Calculated properties

At the r2SCAN level, orthorhombic Re2Si (Cmcm) shows a mean atomic volume of 13.6 Å^3/atom.

According to r2SCAN+U, orthorhombic MoO4Sr2 (Pccn) has a mean atomic volume of 14.5 Å^3/atom.

According to r2SCAN+rVV10, monoclinic BInSe5Sn (C2/m) has a mean atomic volume of 25.0 Å^3/atom.

At the r2SCAN+rVV10 level, ZrMo2O7 (P21/c) shows a mean atomic volume of 11.6 Å^3/atom.

According to r2SCAN+rVV10, orthorhombic As3Co2La (Amm2) has a mean atomic volume of 17.7 Å^3/atom.

According to r2SCAN+rVV10, monoclinic BiHfInSe (Cm) (ISPIN = 1) has a mean atomic volume of 25.0 Å^3/atom.

At the r2SCAN level, orthorhombic S4Y2Zn (Pnma) shows a mean atomic volume of 24.0 Å^3/atom.

At the r2SCAN level, orthorhombic GdHfLiO4 (Pnnm) shows a mean atomic volume of 12.6 Å^3/atom.